DFT results

Within CCSD(T)//ωB97X-D3(BJ), the gas-phase ligand exchange MoF6 + Al(CH3)3 → Mo(CH3)F5 + Al(CH3)2F (remark: not checked against measurements) is found to have an enthalpy change of the reaction at 298 K of -91.8 kJ/mol.
the gas-phase reaction Mo(MeCp)(CO)2(NO) + Si(OH)4 → Mo(OSi(OH)3)(CO)2(NO) + MeCpH (second reactant: a molecular model of a silanol, in a model with no Si-H; surface modeled: silica; MeCpH: 1-methylcyclopentadiene) was studied in ωB97M-V//ωB97X-D3(BJ) (remark: not checked against measurements; the new group bends back onto the metal, which a surface may not allow), where its enthalpy change of the reaction at 298 K equals 112.8 kJ/mol, its ΔG_rxn (100 °C, 1 bar) equals 109.9 kJ/mol, its ΔG_rxn (200 °C, 1 bar) equals 109.6 kJ/mol, its ΔG_rxn (300 °C, 1 bar) equals 109.4 kJ/mol and its ΔG_rxn (400 °C, 1 bar) equals 109.3 kJ/mol.
the gas-phase reaction Al(CH3CH(CH2)CH3)F2 → Al(CH3CH(CH2)CH3)F + F was studied in r2SCAN-D4//PBE0-D3(BJ) (remark: not checked against measurements), where its reaction enthalpy Δ_rH at T = 298 K equals 646.8 kJ/mol.
Within CCSD(T)//PBE0-D3(BJ), the gas-phase reaction LaI3 + NH3 → LaI2(NH2) + HI (remark: not checked against measurements) is found to have a reaction enthalpy ΔH_r at T = 298 K of 108.4 kJ/mol.
the gas-phase reaction GeMe3(iBu) → GeHMe3 + Me2C=CH2 was studied in ωB97M(2)//PBE0-D3(BJ) (remark: not checked against measurements), where its reaction enthalpy ΔH_r at T = 298 K equals 97.7 kJ/mol.
Within ωB97M(2)//PBE0-D3(BJ), the gas-phase reaction MoO2F2 + SiH4 → MoO2HF + SiH3F (remark: not checked against measurements) is found to have a reaction enthalpy ΔH_r at T = 298 K of 6.8 kJ/mol.
Within r2SCAN-D4//PBE0-D3(BJ), the gas-phase reaction Zr(OMe)3(OEt) → ZrH(OMe)3 + MeCHO (remark: not checked against measurements) is found to have a reaction enthalpy ΔH_r at T = 298 K of 231.0 kJ/mol.
Within PBE0-D3(BJ), the gas-phase reaction MoO2Cl2 + H2O → MoO2Cl(OH) + HCl (remark: not checked against measurements) is found to have a reaction enthalpy ΔH_r at T = 298 K of 26.4 kJ/mol and a ΔS(298 K, 1 bar) for the reaction of 6 J/(mol K).
Within ωB97M-V//PBE0-D3(BJ), the gas-phase reaction TiCp(NMe2)3 + HF → TiF(NMe2)3 + CpH (remark: not checked against measurements) is found to have a reaction enthalpy ΔH_r at T = 298 K of -59.9 kJ/mol, a Δ_rG (298 K, 1 bar) of -75 kJ/mol, a Δ_rG (500 K, 1 bar) of -84 kJ/mol and a Δ_rG (700 K, 1 bar) of -92 kJ/mol.
Within optB88-vdW//PBE0-D3(BJ), the gas-phase reaction Zn(C2H5)(dmap) → Zn(C2H5) + dmap (dmap: 1-dimethylamino-2-propoxide) (remark: not checked against measurements) is found to have a reaction enthalpy Δ_rH at T = 298 K of 341.1 kJ/mol.
the gas-phase ligand exchange GeCl4 + Al(C2H5)3 → GeCl3CH2CH3 + Al(C2H5)2Cl was studied in r2SCAN-D4//ωB97X-D3(BJ) (remark: not checked against measurements), where its enthalpy change of the reaction at 298 K equals -138.3 kJ/mol.
Within ωB97M(2)//PBE0-D3(BJ), the gas-phase reaction V(OEt)4 + NH3 → V(NH2)(OEt)3 + EtOH (remark: not checked against measurements) is found to have a reaction enthalpy ΔH_r at T = 298 K of 50.9 kJ/mol.
the gas-phase abstraction GeCl2 + SiH3 → GeCl + SiH3Cl was studied in ωB97M-V//ωB97X-D3(BJ), where its enthalpy change of the reaction at 298 K equals -56.0 kJ/mol, its ΔG_rxn (100 °C, 1 bar) equals -50.1 kJ/mol, its ΔG_rxn (200 °C, 1 bar) equals -48.4 kJ/mol, its ΔG_rxn (300 °C, 1 bar) equals -46.7 kJ/mol and its ΔG_rxn (400 °C, 1 bar) equals -44.9 kJ/mol.
Within PBE0-D3(BJ)//ωB97X-D3(BJ), the insertion channel of the gas-phase SiCl2 + MoO2F2 reaction leading to MoO2(SiCl2F)F (remark: the same calculation in ωB97M-V missed its lab check on transition metals' reaction enthalpies; a species has a lower, rearranged form) is found to have an enthalpy change of the reaction at 298 K of -167.1 kJ/mol.
Within r2SCAN-D4//PBE0-D3(BJ), the gas-phase reaction SeH(NiPr2) → Se + HNiPr2 (remark: not checked against measurements) is found to have a reaction enthalpy ΔH_r at T = 298 K of 118.8 kJ/mol.
Within PBE0-D3(BJ), the gas-phase reaction Zn(NMe2)2 + HF → ZnF(NMe2) + HNMe2 (remark: not checked against measurements) is found to have a reaction enthalpy ΔH_r at T = 298 K of -55.8 kJ/mol and a ΔS(298 K, 1 bar) for the reaction of 35 J/(mol K).
Within CCSD(T)//ωB97X-D3(BJ), the gas-phase reaction Zn(CH3)2 + HCl → Zn(CH3)Cl + CH4 is found to have an enthalpy change of the reaction at 298 K of -154.8 kJ/mol.
Within ωB97M(2)//PBE0-D3(BJ), the gas-phase reaction AlH3(N(CH3)3) → AlH2(N(CH3)3) + H (remark: not checked against measurements) is found to have a reaction enthalpy Δ_rH at T = 298 K of 373.2 kJ/mol.
Within PBE0-D3(BJ)//ωB97X-D3(BJ), the gas-phase silylation Ir(acac)(CO)2 + SiHCl3 → Ir(SiCl3)(CO)2 + Hacac (Hacac: acetylacetone (enol), acac: acetylacetonate) (remark: not checked against measurements) is found to have an enthalpy change of the reaction at 298 K of 96.3 kJ/mol.
Within RPBE//PBE0-D3(BJ), the gas-phase reaction Al(C2H5)2(hfac) → AlH(C2H5)(hfac) + C2H4 (hfac: hexafluoroacetylacetonate) (remark: not checked against measurements) is found to have a reaction enthalpy Δ_rH at T = 298 K of 97.4 kJ/mol.
Within ωB97M-V//PBE0-D3(BJ), the gas-phase reaction ZnMe(NEtMe) → ZnHMe + MeN=CHMe (remark: not checked against measurements) is found to have a reaction enthalpy ΔH_r at T = 298 K of 85.5 kJ/mol, a Δ_rG (298 K, 1 bar) of 43 kJ/mol, a Δ_rG (500 K, 1 bar) of 11 kJ/mol and a Δ_rG (700 K, 1 bar) of -21 kJ/mol.
Within ωB97M-V//ωB97X-D3(BJ), the gas-phase reaction SiH(CH3)3 + CH3OH → SiH(CH3)2(OCH3) + CH4 is found to have an enthalpy change of the reaction at 298 K of -106.1 kJ/mol, a ΔG_rxn (100 °C, 1 bar) of -102.7 kJ/mol, a ΔG_rxn (200 °C, 1 bar) of -101.1 kJ/mol, a ΔG_rxn (300 °C, 1 bar) of -99.5 kJ/mol and a ΔG_rxn (400 °C, 1 bar) of -97.6 kJ/mol.
Within PW6B95-D3(BJ)//ωB97X-D3(BJ), the gas-phase protolysis NbF5 + (CH3)2NNH2 → Nb(CH3N(CH3)NH)F4 + HF (remark: the same calculation in ωB97M-V missed its lab check on transition metals' reaction enthalpies) is found to have an enthalpy change of the reaction at 298 K of 6.1 kJ/mol.
Within PBE0-D3(BJ), the gas-phase reaction Mg(EtCp)2 + HF → Mg(EtCp)F + EtCpH (remark: not checked against measurements) is found to have a reaction enthalpy ΔH_r at T = 298 K of -21.4 kJ/mol and a ΔS(298 K, 1 bar) for the reaction of 57 J/(mol K).
the reaction of BCl3 with Si2H6 to form BCl2SiH3 and SiH3Cl in the gas phase was studied in PW6B95-D3(BJ)//ωB97X-D3(BJ) (remark: not checked against measurements), where its enthalpy change of the reaction at 298 K equals 5.4 kJ/mol.
Within CCSD(T)//ωB97X-D3(BJ), the vapor-phase ligand metathesis of WCl5 with SiH2Cl2 giving WHCl4 and SiHCl3 (remark: not checked against measurements; strong spin-orbit coupling is left out) is found to have an enthalpy change of the reaction at 298 K of -8.6 kJ/mol.
the gas-phase reaction SiHMe3 + H2O → SiHMe2(OH) + CH4 was studied in CCSD(T)//PBE0-D3(BJ), where its reaction enthalpy ΔH_r at T = 298 K equals -100.0 kJ/mol.
the gas-phase reaction cyclo[CH(SiH3)CHCHCHCH] → Cp + SiH3 was studied in ωB97M-V//PBE0-D3(BJ), where its reaction enthalpy Δ_rH at T = 298 K equals 300.6 kJ/mol.
Within PBE0-D3(BJ), the gas-phase reaction WCl4 + SiH4 → WHCl3 + SiH3Cl (remark: not checked against measurements) is found to have a reaction enthalpy ΔH_r at T = 298 K of 23.0 kJ/mol and a ΔS(298 K, 1 bar) for the reaction of 28 J/(mol K).
the gas-phase reaction Rh(allyl)3 + H2 → Rh(allyl)2H + propene was studied in ωB97M(2)//PBE0-D3(BJ) (remark: not checked against measurements), where its reaction enthalpy ΔH_r at T = 298 K equals 33.8 kJ/mol.
Within r2SCAN+rVV10//PBE0-D3(BJ), the gas-phase reaction CH2CCHCCH → CH2CCCCH + H is found to have a reaction enthalpy Δ_rH at T = 298 K of 311.2 kJ/mol.
the gas-phase reaction MoH2(EtCp)2 → Mo(EtCp)2 + H2 was studied in optB88-vdW//PBE0-D3(BJ) (remark: not checked against measurements), where its reaction enthalpy Δ_rH at T = 298 K equals 125.0 kJ/mol.